* SiH adlayer on Si-terminated NbSi$_2$(10$\bar{1}$2), slab cell with a surface area of 1.53 nm²: rev-vdW-DF2 (remark: not checked against measurements; the surface itself rearranges; at best metastable in rev-vdW-DF2) average formation energy per adsorbate at a coverage of 15.0 nm⁻², relative to gas-phase SiH$_4$ and H$_2$ -0.09 eV